Simulation summary

- Al-decorated Σ11 (113)[1-10] STGB of FCC Cu, 1.18 solute atoms per nm²: RPBE (remark: the same calculation in r2SCAN missed its lab check) minimum segregation energy over all sites, relative to the most stable bulk Cu site (negative if bound) -0.06 eV